1. Ti4GaC3 (P63/mmc), (0001) surface: DFT (r2SCAN) specific surface energy 2.26 J m⁻²
2. Ti₂ON (P4/mmm, no. 123): DFT (r2SCAN) crystal density 5.46 g/cm^3, energy relative to competing phases 130 meV per atom, cohesive energy (E_coh) 6.49 eV/atom, density of states at the Fermi energy 0.52 per eV per atom
3. GdHO (Pnma, no. 62): DFT (r2SCAN) compression modulus 118 GPa
4. BaSnAs₂O₈ (C2/m, no. 12): hybrid DFT (HSE06) enthalpy of formation -1.80 eV/atom
5. In₄ZnP₄S (R3m, no. 160), Ga at an interstitial site: the study of a defect (r2SCAN, against HSE06's band edges) energy of formation of the defect with the Fermi energy at the gap centre, in the growth limit that favours it 1.63 eV, midgap interstitial formation energy E_form relative to the elemental phase 1.34 eV
6. SiSeS (P2₁/c, no. 14), Mn incorporated on the Si sublattice: r2SCAN+rVV10, against HSE06's band edges defect donor level below the conduction band edge 3.27 eV, defect acceptor level above the valence band edge 1.50 eV, depth ΔE of the deepest defect level from the closer of E_c and E_v 1.50 eV
7. NbTa₁₅Zn₃₂O₇₂ (P3, no. 143): DFT (r2SCAN) atomic volume 10.9 Å³/atom
8. tetragonal Fe₂B, (103) facet: DFT (r2SCAN) specific surface energy 2.86 J m⁻²
9. W₃Ta₁₃ (Pm3̄m, no. 221), (110) facet: DFT (r2SCAN) (remark: on the Ta3W side of (110), C next to Ta, H to Ta and W) activation barrier E_a for dissociative adsorption of CH₄(g) calculated with the r2SCAN functional 0.49 eV, transition-state energy E_TS for dissociative adsorption of CH₄ (r²SCAN) 0.49 eV, DFT-r2SCAN energy of side-by-side CH₄ dissociation products -1.41 eV
10. orthorhombic RhDyO₃, (101) facet: DFT (r2SCAN) (remark: may be polar) specific surface energy 2.04 J m⁻²
11. BiLaOSe₂ (P4/nmm, no. 129): r2SCAN+D4 interlayer slip barrier per unit area 14.07 meV/Å^2, sliding energy barrier (higher value if there are two interlayer gaps) 14.07 meV/Å^2
12. 1T-HfS2 (P-3m1): G0W0 from r2SCAN calculated QP gap at the G0W0 level 2.22 eV; vs experimental value: band gap = 1.96 eV (indirect)
13. V₂UO₆ (P3̄1m, no. 162): DFT (r2SCAN) A({0001})/A_total from the Wulff construction 0.0 %
14. Ru₅W (P6̄2m, no. 189), (0001) facet: RPBE adsorption energy of atomic hydrogen at the GGA-RPBE level -0.57 eV, RPBE E_ad(CO) -1.797 eV, RPBE ΔΔE_ads (H − CO) 1.23 eV
15. orthorhombic MnCoSi (Pnma): r2SCAN, from the Fermi surface direction-averaged plasma frequency 2.98 eV
16. CuBi₇Sb₂₄Se₄₈ (Cm, no. 8): r2SCAN+rVV10 atomic volume 28.3 Å³/atom
17. Dy3S2 (R-3m), (01-15) surface: RPBE adsorption energy of atomic hydrogen at the GGA-RPBE level -1.09 eV
18. SnY₅S₄ (I4/m, no. 87): r2SCAN+rVV10 atomic volume 22.8 Å³/atom
19. Be₃Fe₂B (P6₃/mmc, no. 194): DFT (r2SCAN) calculated bandgap energy 0.00 eV
20. MnTa₄₄B₉₀ (C2/m, no. 12): DFT (r2SCAN) (remark: the magnetic order is undecided) largest atom-resolved magnetic moment 3.56 Bohr magnetons, magnetization 0.04 T, Fermi-level spin polarization magnitude 0.00 %
21. SnBaO₂ (P2₁/c, no. 14): r2SCAN+rVV10 modulus of rigidity (G) 27 GPa, Young's modulus E 70 GPa
22. BaNd2CuO5 (P4/mbm), (101) surface: DFT (r2SCAN) specific surface energy 1.10 J m⁻²
23. Hf₃C₂N (P3̄m1, no. 164): DFT (r2SCAN) enthalpy of formation -1.42 eV/atom
24. CaF2-type NiSi₂, (111) facet: the study of adsorption in BEEF-vdW (on RPBE's structures) Bayesian error estimate σ for the adsorption energy of hydrogen (BEEF-vdW) 0.11 eV, Bayesian error estimate σ for the adsorption energy of sulfur (BEEF-vdW) 0.12 eV, BEEF-vdW ensemble uncertainty in the adsorption energy difference between H and S 0.11 eV
25. GeSe₂ (Fdd2, no. 43), (010) facet, against: water: band alignment in G0W0 (on r2SCAN's bands) (remark: about 0.4 eV more on a face of like energy) IP (G0W0) 6.87 eV, EA (G0W0) 3.94 eV, G0W0 driving force for oxygen evolution at pH 7 1.61 eV
26. tetragonal PdS, Os incorporated on the Pd sublattice: r2SCAN, against HSE06's band edges defect donor level below the conduction band edge 0.41 eV, depth ΔE of the deepest defect level from the closer of E_c and E_v 0.41 eV
27. AlGaCu₂Te₄ (I4̄, no. 82): DFT (r2SCAN) compression modulus 55 GPa
28. Pt₇Ba₃B₂ (R3̄m, no. 166): DFT (r2SCAN) surface energy γ of the lowest-energy face in its most stable termination 0.78 J m⁻², electron work function for the energetically most favorable surface orientation and termination 2.64 eV
29. Rb2Pb2Se3 (P21/c): r2SCAN+rVV10 compression modulus 20 GPa
30. GaZn₂AgSe₄ (I4̄2m, no. 121): hybrid DFT (HSE06) calculated E_g (direct) 1.84 eV, calculated SOC-corrected band gap 1.73 eV
31. cryolite-type Na3CuF6 (P21/c), (011) surface: r2SCAN+U+rVV10 specific surface energy 0.66 J m⁻²
32. Ir₂Ru (Immm, no. 71): DFT (r2SCAN) modulus of rigidity (G) 248 GPa, Young's modulus E 607 GPa